Computed values

ωB97M-V/SMD//B3LYP-D4 run on intermediate in the aqueous cleavage of the Si-O bond of Si(NHSiH3)(OSiH3)(OH)-OSiH3 (a cluster model of silicon oxynitride) by OH⁻, 3 further explicit waters, etchant at 1 mol/L, associative path; at this point: adduct finished: Si-O Wiberg bond order (bond to the leaving group) = 0.51, intrinsic atomic orbital charge on the central Si = 1.81 e, intrinsic atomic orbital charge on the leaving O = -1.02 e
DFT-HSE06 run on periclase (MgO), Sc-on-Mg substitution (ScMg) finished: distance from the Sc atom to its nearest neighbour, O (charge +1) = 2.09 Å, displacement of the Sc atom from the lattice site (charge +1) = 0.00 Å
DFT-r2SCAN run on Mg-doped polar orthorhombic ZrO2 (Pca2₁) with Mg on 3.12% of cation sites and charge-compensating vacancies on 1.56% of O sites, (001) film, -1% biaxial strain, Zr31MgO63 SQS cell, homogeneous polarization switching with polar and spacer layers interchanged (remark: not checked against measurements) finished: switching barrier = 42.7 meV per formula unit, energy of the reversed state relative to the start, with the dopants left in place = 21.6 meV per formula unit, spontaneous polarization (half the charge switched along c) = 51.1 μC/cm²
r²SCAN+rVV10 run on 6-cation-layer free-standing (001) slab of C2/m θ-Al2O3, indexed with a = 11.8 Å, b = 2.9 Å, c = 5.6 Å, (2×1) slab, each surface with 2 adsorbed NH3 per 34 Å² (remark: not checked against measurements) finished: mean bond length in cation layer 1 (counted from the surface, mean of both faces) = 1.853 Å, mean bond length in cation layer 2 (counted from the surface, mean of both faces) = 1.851 Å, mean bond length in cation layer 3 (counted from the surface, mean of both faces) = 1.850 Å
r²SCAN ΔSCF run on amorphous In-Ga-Zn-O (In:Ga:Zn = 1:3:2), O atom (neighbours Ga at 1.83 Å (which has 4 O), Ga at 1.85 Å (4 O), Zn at 1.94 Å (5 O); 2.35 Å from the defect) at interstitial H (charge -1; as H on metal; nearest metals Zn at 1.6 Å, In at 2.1 Å, Ga at 2.4 Å, Ga at 3.1 Å and Ga at 3.2 Å) (remark: not checked against measurements; a learned potential made the glass; usually not the lowest form at this charge; includes a lasting rearrangement of the glass; without the cell's charged background, about 0.2 eV higher per unit of positive charge) finished: core-level O 1s binding-energy shift (relative to its element's mean in the defect-free film) = -0.26 eV
DFT-r2SCAN run on Sc-doped polar orthorhombic ZrO2 (Pca2₁) with Sc on 6.25% of cation sites and charge-compensating vacancies on 1.56% of O sites, (001) film, -2% biaxial strain, Zr30Sc2O63 SQS cell, homogeneous polarization switching with polar and spacer layers interchanged (remark: not checked against measurements) finished: switching barrier = 39.0 meV per formula unit, energy of the reversed state relative to the start, with the dopants left in place = 17.4 meV per formula unit, spontaneous polarization (half the charge switched along c) = 53.8 μC/cm²
r²SCAN+rVV10 run on porous OSG (SiCOH) with CH3/Si = 2/3 (Si27C18O45H54 cell), one HF molecule, at the bottleneck of one simulation cell, centered 2.56 Å from the nearest atom of the unperturbed glass, shortest guest–host contact H···H 1.92 Å (remark: not checked against measurements; the glass is a bond-switching model; a lower path may be missing) finished: barrier to permeation (highest point of the easiest path through the glass, relative to the free gas) = -0.19 eV, barrier to diffusion (highest point of the easiest path through the glass, relative to the lowest site) = 0.36 eV, zero-point correction to the barrier to permeation = 0.03 eV
r²SCAN+rVV10 run on hydrogenated amorphous silicon, with 10% H (remark: a learned potential made the glass) finished: density = 2.16 g/cm³
r²SCAN+rVV10 run on tetragonal (P42/nmc) Hf0.5Zr0.5O2 doped with 12.5 at.% Si (cation basis), fully relaxed Hf14Zr14Si4O64 supercell, one special quasi-random structure (remark: this method missed its lab check; the tetragonal cell is distorted, and is tetragonal only on average; the cell is held, and may deform if free) finished: mean static permittivity (at fixed strain) = 29.3, lowest principal static permittivity (at fixed strain) = 19.5, middle principal static permittivity (at fixed strain) = 32.5, highest principal static permittivity (at fixed strain) = 35.9
DFT-r2SCAN run on amorphous In-Zn oxide (In:Zn = 1:1), In atom (bonded to 4 O; to 5 O without the defect; 2.31 Å from the defect) at an O vacancy (charge +2; the missing O was bonded to 4 In; nearest metals In at 2.1 Å, In at 2.3 Å, In at 2.3 Å, In at 2.6 Å and Zn at 3.0 Å) (remark: such values missed their lab check, which had only other elements; a learned potential made the glass; the sign means little, as η is near 1) finished: quadrupole coupling C_Q of ¹¹⁵In = 96 MHz, field-gradient asymmetry η = 0.91
DFT-r2SCAN run on amorphous In-Ga-Zn oxide (In:Ga:Zn = 1:4:1), O atom (bonded to 2 Ga and 1 Zn; 2.93 Å from the defect) at interstitial H (charge -1; as H on metal; nearest metals Ga at 1.6 Å, Ga at 2.5 Å, In at 2.7 Å, Ga at 2.9 Å and Ga at 3.4 Å) (remark: such values missed their lab check; a learned potential made the glass; usually not the lowest form at this charge) finished: quadrupole coupling C_Q of ¹⁷O = 5.26 MHz, field-gradient asymmetry η = 0.46
harmonic transition-state theory on RPBE//rev-vdW-DF2 run on reaction NbCp(CO)4* + H* → Nb(CO)4* + CpH* on Si-terminated NbSi2(10-12) (remark: the surface itself rearranges; the saddle is only one stage's, and another may be higher; the barrier may be far too high, as the path may not begin at the reactant's lowest pose; DFT didn't follow the whole path) finished: log10 of the backward rate constant in s⁻¹ (300 °C, per site at unit coverages) = -6.1
LAK on r²SCAN geometries run on c-Ge (Fd-3m) at a substitutional Al doping level of 6.8×10²⁰ cm⁻³ (atomic fraction 1.56%), periodic dopants in the neutral charge state, undoped r2SCAN lattice vectors, spin-orbit effects omitted, bottom of the conduction band taken at L (remark: not checked against measurements) finished: Fermi level below the valence band edge (undoped host with as many holes in jellium) = 0.321 eV
r²SCAN ΔSCF on HSE06 geometries run on monoclinic HfO2(001) on amorphous SiO2, O atom (bonded to 1 Si at 1.71 Å and 2 Hf at 2.08 to 2.12 Å; 2.0 Å from the defect's centre; 0.1 Å into the monoclinic HfO2 from the interface) at an O vacancy (charge -1; spin moment 1 μB; 0.2 Å into the monoclinic HfO2 from the interface) in a stack (remark: atoms' shifts narrowly missed their lab check; one small model of the interface; the mean of any spin-split line) finished: core-level O 1s binding-energy shift (relative to the mean line inside the monoclinic HfO2 without the defect) = -0.15 eV
rev-vdW-DF2//r²SCAN+rVV10 run on Si(110):H, reaction GaCH3(g) + H* → GaH(CH3)* (insertion in a surface bond) at a surface Si atom, simulation cell of area 1.25 nm² (remark: not checked against measurements) finished: adsorption energy before reaction (negative if bound) = -0.32 eV, reaction energy (from the separated reactants to the product) = -1.09 eV
DFT-r2SCAN run on amorphous indium gallium oxide with an atomic In:Ga ratio of 3:1, In atom (bonded to 5 O at 2.08 to 2.18 Å), quenched structure 4, no defects (remark: such values missed their lab check, which had only other elements; a learned potential made the glass) finished: quadrupole coupling C_Q of ¹¹⁵In = 182 MHz, field-gradient asymmetry η = 0.45